{"formula": "Eu3Pd4Cd8", "sg": "Fm-3m", "xc": "PBE+U", "largest local magnetic moment (spin contribution) [μ_B]": 6.750}
{"formula": "pyrochlore Bi2Sn2O7", "sg": "Fd-3m", "xc": "DFT-PBE", "direction-averaged hole mass m_h (harmonic mean) [m_0]": 3.522}
{"formula": "zinc blende Si0.5Ge0.5", "xc": "DFT-PBEsol", "static k value": 15}
{"formula": "CdZnNb2S7", "sg": "C2", "case": "-0.75% biaxial strain in the (001) plane", "xc": "DFT-PBEsol", "remark": "doubtful", "electron band mass [m_0]": 1.26}
{"formula": "tetragonal BaO6PbSn2", "sg": "P4/mmm", "xc": "DFT-r2SCAN", "computed bandgap [eV]": 1.9}
{"formula": "B2 nickel monoaluminide", "xc": "DFT-PBEsol", "mean density of states in a window of roughly ±0.2 eV centred on E_F [states/eV per atom]": 0.411, "mean carrier speed at the Fermi energy [10⁵ m/s]": 7.405, "orientationally averaged unscreened plasma frequency [eV]": 7.267, "ρ × λ (directional average) [10⁻¹⁶ Ω m²]": 7.243}
{"formula": "orthorhombic ordered W0.25Mo0.75S2", "sg": "Pmm2", "case": "(010) in-plane biaxial strain of +1%", "xc": "PBE+D3(BJ)", "lattice parameter a [Å]": 3.181, "lattice parameter b [Å]": 12.04, "unit cell dimension c [Å]": 5.510, "ρ_calc [g/cm3]": 5.728, "mean distance to the closest neighbouring atom [Å]": 2.407, "d_min(Mo–first shell) [Å]": 2.406}
{"formula": "Ge3HfS2Se6", "case": "freestanding sheet", "xc": "DFT-r2SCAN", "mean density of states in a window of roughly ±0.2 eV centred on E_F [states/eV per atom]": 0.194}
{"formula": "L13 CuPt3", "case": "at the lattice parameters of Pt3Pd", "xc": "revPBE", "mean density of states in a window of roughly ±0.2 eV centred on E_F [states/eV per atom]": 0.887}
{"formula": "La2LuNbO7", "sg": "Ama2", "xc": "MACE-MPA-0 (machine-learned potential)", "K_0 [GPa]": 113}
{"formula": "orthorhombic Al2O5Zr", "sg": "Cmcm", "xc": "DFT-PBEsol", "direction-averaged hole mass m_h (harmonic mean) [m_0]": 1.134}
{"formula": "CeLi2P2", "sg": "P4/nmm", "xc": "MACE-MPA-0 (machine-learned potential)", "formation enthalpy [eV/atom]": -0.9}
{"formula": "monoclinic ordered Hf0.25Ti0.75Si", "sg": "Pm", "case": "ordering with Pm symmetry, 30% of pairs unlike", "xc": "DFT (LDA)", "remark": "doubtful: it includes the strain energy of another functional's geometry", "relative energy vs. P21/m ordering [meV per atom]": -4.127}
{"formula": "orthorhombic ordered Ge0.5Si0.5O2", "sg": "C2221", "xc": "SevenNet-l3i5+D3(BJ) (machine-learned potential)", "formation enthalpy [eV/atom]": -2.2}
{"formula": "high-temperature V3O5", "sg": "C2/c", "case": "-3% biaxial strain in the (001) plane, other dimensions held", "xc": "DFT-PBEsol", "mean distance to the closest neighbouring atom [Å]": 1.877, "d_min(O–first shell) [Å]": 1.817, "largest O–ligand distance in the first coordination shell [Å]": 2.074}
{"formula": "tetragonal C2N3V3Zr2", "sg": "I4mm", "case": "at the lattice parameters of Zr2Nb3C2N3", "xc": "DFT (LDA)", "mean density of states in a window of roughly ±0.2 eV centred on E_F [states/eV per atom]": 0.819, "spin polarization P close to the Fermi level [%]": 3.68, "largest local magnetic moment (spin contribution) [μ_B]": 0.200}